Calculated properties

fluorinated bixbyite Y2O3(111), with 3.1 F per nm², reaction Y* + F* + Si(CH3)3(OCH3)(g) → Y(OCH3)* + SiF(CH3)3(g) at a top Y atom (originally bonded to 3 O and 3 F), 1.94 nm² cell by r2SCAN+rVV10 (remark: not checked against measurements) => reaction energy of the ligand's uptake 0.02 eV
Cl on O's site in amorphous Ga-Zn oxide (Ga:Zn = 5:1), at an O site originally bonded to Ga at 1.79 Å, Ga at 1.88 Å, Ga at 1.91 Å by HSE06 (relaxed in HSE06) (remark: a learned potential made the glass; not checked against measurements; one site in one model) => Fermi level, counted upwards from the conduction band minimum, at which the ion takes two electrons and parts into a neutral O vacancy and a distant ion (charge +1) -0.86 eV
monoclinic HfO2(001) slab confined between the (001) faces of two TaN electrodes, Hf atom (bonded to 4 O at 1.97 to 2.20 Å and 1 C at 2.19 Å; bonded to the added C; 2.9 Å into the monoclinic HfO2(001) from the electrode's outer plane) at C on O's site (2.2 Å into the monoclinic HfO2(001) from the electrode's outer plane) in a stack by LAK ΔSCF on r2SCAN geometries (remark: atoms' shifts narrowly missed their lab check; one small model of the interface; the stack has a lower, rebuilt form; without the defect, a final state screened by an electron from the metal, up to 1 eV under the poorly screened one; a final state screened by an electron from the metal, up to 1 eV under the poorly screened one; the frozen core made Hf's shifts 21% too large in test molecules) => core-level Hf 4f binding-energy shift (relative to the same atom without the defect) -0.52 eV
4H-CSi [P6_3mc], Be–O complex (Be_Si–O_i), 4H polytype, charge -1, spin 1/2, on the quasi-cubic site of Si, about Cs symmetry, nucleus: C with 3 Si at 1.85 to 1.87 Å and 1 Be at 1.92 Å, 3.06 Å from the atom with the most spin by r2SCAN on HSE06 geometries => net spin on the atom (in its Voronoi cell) 0.031 electrons
Ge(100)-(2×1)-H with singly H-terminated dimer atoms, reaction Ge-H* + AlMe2(OiPr) → Ge-Me* + AlHMe(OiPr) (ligand's swap with surface hydrogen), A = 1.28 nm² per surface cell by RPBE//r2SCAN+rVV10 (remark: not checked against measurements) => adsorption energy before reaction (negative if bound) 0.38 eV, reaction energy (from the separated reactants to the separated products) 0.19 eV, reaction energy (from the separated reactants to the adsorbed products, before desorption) 0.80 eV, desorption energy of the gaseous product -0.62 eV
the gas-phase reaction Ni(PF3)4 → Ni(PF3)3 + PF3 by a collision-limit estimate on ωB97M-V//PBE0-D3(BJ) (remark: not checked against measurements) => log10 of an upper bound on the high-pressure rate constant in s⁻¹ (200 °C) 4.9, log10 of an upper bound on the high-pressure rate constant in s⁻¹ (300 °C) 7.6, log10 of an upper bound on the high-pressure rate constant in s⁻¹ (400 °C) 9.5
RuAl [Pm-3m], Cu-C pair (Cu on Ru's site and interstitial C), CsCl type structure, 108-site supercell by r2SCAN => Cu-C distance (in the most stable configuration found) 4.70 Å
Ruddlesden-Popper-type Sr5Ti4O13 with 2 La and 2 Al substituting for Sr and Ti, respectively, per 2 formula units, lowest-energy ordering found, zero-stress cell, space group P-1, in-plane axes of the ideal RP cell labeled a ≤ b, single domain at 0 K under fixed strain by LDA (remark: the same calculation in r2SCAN+rVV10 missed its lab check) => lowest principal static permittivity 27.9, middle principal static permittivity 58.5, highest principal static permittivity 61.4
Mo [Im-3m], F-H complex (off-center substitutional F at the Mo site, interstitial H), pair at 2.66 Å in a cell of 108 lattice sites, bridged by 2 host atoms, 5 Mo in the first shell of F, 4 in that of H by r2SCAN (remark: not checked against measurements; may include binding to the vacancy beside F; the interaction reaches far, so further shells and periodic images may matter) => binding energy (positive if they attract) 0.086 eV
intermetallic Ru2Al3 [I4/mmm], Al-site Ga, most stable of the symmetry-inequivalent sites by PBEsol on r2SCAN geometries (remark: not checked against measurements) => solution energy (against bulk Ga and bulk Al) 0.48 eV
amorphous indium-gallium oxide (1:5 In:Ga), O atom (bonded to 1 In and 2 Ga; to 1 In and 3 Ga without the defect; 2.88 Å from the defect) at interstitial H (charge +1; as a hydroxyl; nearest metals Ga at 2.5 Å, In at 2.6 Å, Ga at 2.6 Å, Ga at 2.7 Å and In at 2.8 Å) by r2SCAN (remark: such values missed their lab check; a learned potential made the glass) => quadrupole coupling C_Q of ¹⁷O 3.54 MHz, field-gradient asymmetry η 0.64
rhombohedral AlF3, Al-site Ca, growth conditions chosen to minimise the dopant's formation energy, chemical potentials of -10.54 eV (Ca) and -12.23 eV (Al) referenced to the elements by r2SCAN with HSE06 band edges (remark: not converged with the cell's size; not checked against measurements) => formation energy with Fermi level at valence band top (charge -1) 5.56 eV, formation energy with Fermi level in mid gap 0.30 eV